{"formula": "[TeO2F3(OH)]2− in water", "case": "oct., spin mult. 1", "xc": "ωB97M-V/SMD//B3LYP-D4 with 12 explicit outer waters", "net IAO charge on the outer-sphere waters [e]": -0.49}
{"formula": "aqueous Si–Cl bond breaking by H2O with HF as promoter in SiH2(SiH3)–Cl (cluster model for Si following halogen-based etching)", "case": "associative attack at 1 molar etchant, with 3 more water molecules included explicitly", "xc": "DLPNO-CCSD(T)/CBS//B3LYP-D4 plus ωB97M-V/SMD solvation", "remark": "this method missed its lab check; no saddle was found, so a constrained structure stands in for it", "Gibbs free energy change at 25 °C from the separated reactants to transition state 1 (Si-O bond-forming step) [kJ/mol]": 34.6}
{"formula": "cyclo[C(CHCH2)CHCHCHCHCH](ads) on Ru(0001)", "xc": "detailed balance with unit sticking on optB88-vdW//rev-vdW-DF2", "remark": "the same calculation in rev-vdW-DF2 missed its lab check on binding energies", "log10 k_des(200 °C) in s⁻¹": -16.8, "log10 k_des(300 °C) in s⁻¹": -10.5, "log10 k_des(400 °C) in s⁻¹": -6.0}
{"formula": "the gas-phase reaction In(OtBu)3 + NH3 → In(NH2)(OtBu)2 + tBuOH", "xc": "ωB97M-V//PBE0-D3(BJ)", "remark": "not checked against measurements; the saddle lies below the separated products; the reactants first form a complex; the barrier from the reactants' complex may be much higher", "ΔH^‡ at 298 K for one step, referenced to isolated reactants [kJ/mol]": -38.7, "apparent Gibbs free energy barrier of the single step at 298 K and 1 bar, relative to infinitely separated reactants [kJ/mol]": 6, "apparent Gibbs free energy barrier of the single step at 500 K and 1 bar, relative to infinitely separated reactants [kJ/mol]": 36, "apparent Gibbs free energy barrier of the single step at 700 K and 1 bar, relative to infinitely separated reactants [kJ/mol]": 66}
{"formula": "Ca-doped, O-deficient tetragonal HfO2 (P42/nmc) with Ca on 9.38% of cation sites and compensating vacancies on 4.69% of O sites", "case": "fully relaxed, single Hf29Ca3O61 SQS", "xc": "HSE06", "remark": "not checked against measurements; the tetragonal cell is distorted, and is tetragonal only on average; the cell is held, and may deform if free; nearer to cubic than to tetragonal", "average high-frequency dielectric constant ε_∞": 4.27}
{"formula": "a-InGaZnO4 obtained at a quenching rate of 3 K ps⁻¹", "case": "In atom (bonded to 6 O; 3.69 Å from the defect) at an O vacancy holding one H (charge -1; as H on metal; the missing O was bonded to 1 In, 1 Ga and 2 Zn; nearest metals Ga at 1.7 Å, Zn at 1.9 Å, In at 2.4 Å, Zn at 2.5 Å and Ga at 3.5 Å)", "xc": "LAK on r²SCAN geometries", "remark": "such values missed their lab check, which had only other elements; a learned potential made the glass; it may ionize in a larger cell; metals trap two of the electrons, and in HSE06 such forms are almost never as stable as charge +1", "¹¹⁵In quadrupolar coupling constant C_Q [MHz]": -149}
{"formula": "Si32C16O48H32 model of organosilicate glass (SiCOH) in which one bridge in four is CH2", "case": "one HF molecule, at the migration bottleneck of one glass model, inside a ring with 9 Si, 1 C and 8 O members, centred 2.17 Å from the nearest atom before gas insertion, tightest contact 1.57 Å from guest H to host O", "xc": "r²SCAN+rVV10", "remark": "not checked against measurements; the glass is a bond-switching model", "gas permeation barrier, taken as the maximum insertion energy along the easiest path through the glass with respect to the free gas [eV]": -0.04, "diffusion activation energy E_D (maximum along the most favourable pathway through the glass, measured from the most stable site) [eV]": 0.55, "permeation-barrier zero-point correction ΔE_ZPE [eV]": 0.09}
{"formula": "tungsten carbide WC", "sg": "P-6m2", "case": "Ni_i diffusion", "xc": "HSE06 on r²SCAN geometries", "remark": "not checked against measurements; a hybrid on so coarse a k-mesh is unreliable in a metal", "migration barrier within the (001) plane [eV]": 4.06}
{"formula": "bare copper(111)", "case": "reaction RuO4 → RuO3* + O* at a full inhibitor layer of aniline (bound by aniline → C6H6N* + ½ H2; 5.4 per nm²), in-plane cell area 1.48 nm²", "xc": "r²SCAN+rVV10", "remark": "not checked against measurements; the top may be a constrained point on the way into the layer", "apparent barrier (transition state vs. separated reactants) [eV]": 2.96, "ΔE_TS = E_TS(with inhibitor) − E_TS(without inhibitor), best site on each surface [eV]": 5.77}
{"formula": "entrance-channel complex of the protolysis TaCl5(g) + HN(CH3)2(g) → Ta(N(CH3)2)Cl4(g) + HCl(g)", "case": "spin-zero state", "xc": "PW6B95-D3(BJ)//ωB97X-D3(BJ)", "remark": "not checked against measurements", "H − H(separated reactants) at 298 K [kJ/mol]": -126.0}
{"formula": "Ta(NtBu)(NEt2)3 adsorbed on Mo(110), with half a layer of O in threefold hollows (2×1)", "case": "undissociated, 0.55 molecules/nm²", "xc": "r²SCAN+rVV10", "deformation energy of the surface [eV]": 0.79, "adsorbate contribution to the deformation energy [eV]": 2.59, "interaction energy between the distorted adsorbate and distorted surface [eV]": -5.63, "nonlocal dispersion contribution to the adsorption energy [eV]": -1.77}
{"formula": "an isolated pair of neutral Li and K atoms", "case": "lowest electronic state found, spin-unrestricted", "xc": "scalar-relativistic r²SCAN", "net number of unpaired electrons at 0.25 Å": 2, "net number of unpaired electrons at 0.3 Å": 2, "net number of unpaired electrons at 0.35 Å": 2, "net number of unpaired electrons at 0.4 Å": 2, "net number of unpaired electrons at 0.45 Å": 2, "net number of unpaired electrons at 0.5 Å": 2}